Simulation summary

Task: estimate the DFT-HSE06 result for a W substitutional on B (WB) in cubic BAs (charge -1, W relaxed off the site, like an interstitial beside a vacancy) (remark: rough, as its electronic state depends on the k-points; rough, as it relaxed to another structure than r2SCAN's; that move may be an artifact of one k-point).
Answer: distance from W to B (the 2 nearest B among the neighbors of W and of its starting site) 2.15 Å, stretching force constant between W and B (the 2 nearest B among the neighbors of W and of its starting site) 10.1 eV/Å², distance from W to B (the 3rd nearest B among the neighbors of W and of its starting site) 2.25 Å, stretching force constant between W and B (the 3rd nearest B among the neighbors of W and of its starting site) 9.8 eV/Å², distance from W to As (the nearest As among the neighbors of W and of its starting site) 2.46 Å and stretching force constant between W and As (the nearest As among the neighbors of W and of its starting site) 9.2 eV/Å²